Calculated properties

Task: estimate the DFT-r2SCAN result for CaCu2GeS2Te2 (P1).
Answer: theoretical density 4.782 g/cc, average distance from each atom to its closest neighbor 2.411 Å, cell length a 5.908 Å, length of lattice vector b 6.137 Å, c-axis lattice parameter 6.446 Å and avg. NN distance at the Ca site (4 neighbors) 2.947 Å

Q: What does DFT-HSE06 give for BiSrF5 (Immm)?
A: The theoretical density is 4.346 g/cc, the average distance from each atom to its closest neighbor is 2.262 Å, the cell length a is 4.449 Å, the length of lattice vector b is 7.341 Å, the c-axis lattice parameter is 9.163 Å and the avg. NN distance at the Bi site (6 neighbors) is 2.248 Å.

Q: What does DFT-r2SCAN give for Sc4RuCo2Zn (R-3m)?
A: The theoretical density is 5.993 g/cc, the average distance from each atom to its closest neighbor is 2.720 Å, the cell length a is 4.486 Å, the c-axis lattice parameter is 22.14 Å and the avg. NN distance at the Co site (14 neighbors) is 2.937 Å.

Q: What does DFT-r2SCAN give for CuNi4CoW2 (P4/mmm)?
A: The theoretical density is 12.70 g/cc, the average distance from each atom to its closest neighbor is 2.553 Å, the cell length a is 3.615 Å, the c-axis lattice parameter is 7.251 Å and the avg. NN distance at the Ni site (12 neighbors) is 2.559 Å.